Calculated properties

With transition-state theory on optB88-vdW//r2SCAN+rVV10 (no better than guessing on published processes), we obtain for the initial uptake of (2,4-dimethylpentadienyl)(ethylcyclopentadienyl)ruthenium with no inhibitor on clean (0001) surface of ruthenium in comparison with amorphous TiO2 bearing 4.1 OH per square nanometer (precursor pressure of 10 Pa) (remark: r2SCAN+rVV10 missed its lab check on sticking probabilities; first steps on ideal surfaces, not a film's selectivity; one patch of a glass that a learned potential made; this approach missed its lab check on selectivity; uptake on Ru(0001) may be too high; uptake on TiO2 may be too low) a log10 of the Ru(0001)/TiO2 uptake rate ratio at 150 °C of 0.0 and a log10 of the Ru(0001)/TiO2 uptake rate ratio at 350 °C of 1.8.